formula; symmetry; case; experiment; functional; ionization energy [eV]
orthorhombic Ti₂PbO₅(100) surface; Pmmn; film thickness 9.3 Å; -; HSE12s; 6.3
tetragonal MgRb₂Cl₂Br₂(100) surface; I4/mmm; film thickness 12.5 Å; -; DFT (PBEsol); 5.8
orthorhombic Pd₂Se₃; Cmcm; nanosheet, 2-layer slab; -; r2SCAN+D3(BJ); 4.9
OsBiSe; P21/c; (010) surface, 12.8 Å film; -; DFT (PBEsol); 4.6
Sn₂TiS₆; -; vanadium atom occupying a Sn lattice site in a sheet, 25% V-doped; -; DFT (r2SCAN); 6.4
trigonal dilithium hexafluorozirconate(101̄0) surface; -; film thickness 12.9 Å; -; DFT (PBEsol); 8.8
monoclinic VMgI₄; P2/m; nanosheet, 2-layer slab; -; MS1; 5.3
orthorhombic BaTeI(010) surface; Immm; film thickness 6.5 Å; -; DFT (PBEsol); 5.1
monoclinic CsCl₂(010) surface; C2/m; film thickness 4.7 Å; -; DFT (PBEsol); 6.2
half-Heusler NiScSb(110) surface; -; film thickness 8.5 Å; -; DFT (LDA); 3.8
hexagonal lanthanum yttriate(101̄1) surface; P6/mmm; film thickness 8.1 Å; -; hybrid DFT (HSE06); 4.8
ZnO; Pnma; (100) surface, 14.2 Å film; ZnO (P63mc): ionisation energy 7.82 eV (photothreshold); hybrid DFT (HSE06); 6.7